[DFT-PBE] In2AlGaAsSb3 [Amm2, #38] (remark: doubtful: it includes the strain energy of another functional's geometry): mixing enthalpy with respect to Amm2 In2Ga2AsSb3 and Amm2 In2Al2AsSb3 = 5.949 meV per atom